Simulation summary

GGA-PBE predicts that the (11-20) surface of Ga2AsSb (P3m1) (6.3 Å film) has an avg. NN distance rNN of 2.530 angstrom, a height difference between the highest and lowest nuclei in the film of 4.895 angstrom and a minimum atomic pair distance r_min of 2.459 angstrom.
GGA-PBE gives GaAl5P6 (Pmm2) a calculated bandgap of 1.61 eV.
r²SCAN gives a W2MoSi6(100) slab (C2/m) (11.7 Å film) a workfunction of 4.52 eV.
GGA-PBEsol predicts that L12 Pd3Pt has a ΔH_mix from the Fm-3m end members Pt and Pd of -19.22 meV atom⁻¹.
GGA-PBE predicts that a Ga3AlAs3Sb(11-20) slab (P3m1) (8.3 Å film) has a surface energy of 0.44 J m-2.
r²SCAN gives a Zn atom occupying a Ga lattice site (ZnGa) in Ga2Al3 (C2/m) (1 in 16) (remark: doubtful: it includes the strain energy of another functional's geometry) a substitutional energy of -0.03 eV.
GGA-PBE predicts that a Nb3VN4(11-20) slab (P-6m2) (5.8 Å film) (remark: doubtful: it includes the strain energy of another functional's geometry) has a surface energy of 2.60 J m-2.
GGA-PBE gives a Si atom occupying an Al lattice site (SiAl) (site 1 of 2) in ScAl3N4 (Pmm2) (16.7% Si) an a-axis lattice constant of 3.160 angstrom, a unit-cell edge length b of 6.441 angstrom, a unit-cell edge length c of 4.472 angstrom, an average distance from the dopant site to its 4 nearest neighbors of 1.797 angstrom and a lattice volume change on a per-atom basis of -1.791 %.
rev-vdW-DF2 predicts that Si3GeP4Br4 (C2) has an excess enthalpy over a mechanical mixture of Ima2 SiPBr and Ima2 GePBr of -11.73 meV atom⁻¹.
LAK gives Li3VS4 (P-43m) a formation energy from the elements of -1.32 eV per atom.
PBE+D3(BJ) predicts that WHf2ReSe8 (Pmm2) has a near-Fermi-level density of states (DOS, window half-width ≈ 0.4 eV) of 0.426 states/eV per atom.
GGA-PBE predicts that a Sr2TiSnO6(100) slab (P4/mbm) (11.3 Å film) has a calculated bandgap of 2.26 eV.
DFT-LDA predicts that a ScTaRu2(110) slab (Fm-3m) (11.1 Å film) has a total DOS at the Fermi energy of 0.757 states/eV per atom.
DFT-LDA gives the (110) surface of TaNbC2 (P4/mmm) (4.5 Å film) a near-Fermi-level density of states (DOS, window half-width ≈ 0.2 eV) of 0.405 states/eV per atom.
BLYP gives Re3MoS5Se3 (Pm) (remark: doubtful: it includes the strain energy of another functional's geometry) an excess enthalpy over a mechanical mixture of Pm Mo4S5Se3 and Pm Re4S5Se3 of 25.03 meV atom⁻¹.
GLLB-SC predicts that a (0001) thin film of SiO2 (about 7 Å thick, with S for the outermost O) has a calculated lowest direct bandgap of 5.621 eV.
GGA-PBEsol gives a (11-20) thin film of BeSiP2 (about 11 Å thick (on the ordered crystal's own axes), with As for the outermost P) an avg. NN distance rNN of 2.162 angstrom, a z_max − z_min of the atomic positions of 9.952 angstrom and a nearest-neighbour distance from a substitution site to the rest of the slab of 2.209 angstrom.
DFT-LDA gives a SnOS(001) slab (P2_13) (11.5 Å film) a surface energy of 0.88 J m-2.
GGA-PBEsol gives an Al2CTe(11-20) slab (R3m) (3.6 Å film) an EA of 3.61 eV.
r²SCAN gives a Ti2CN(110) slab (P4/mmm) (6.4 Å film) a workfunction of 3.43 eV.
optB86b-vdW predicts that a Zr atom occupying a Nb lattice site (ZrNb) in C15 NbCo2 (1 in 8) (remark: doubtful: it includes the strain energy of another functional's geometry) has a substitutional energy of -0.42 eV.
r²SCAN gives TaTi3Si3Ge (Pmm2) an a-axis lattice constant of 3.587 angstrom, a unit-cell edge length b of 4.494 angstrom and a unit-cell edge length c of 7.518 angstrom.
GGA-PBEsol predicts that P substituting for Si (next to 2 C) in Si3C (P-4m2) (8.33% P) has a near-Fermi-level density of states (DOS, window half-width ≈ 0.4 eV) of 0.161 states/eV per atom.
r²SCAN gives a WC-type NbN(11-20) slab (8.9 Å film) a workfunction of 4.14 eV. As measured, NbN (phase not stated) has a work function of 3.92 eV.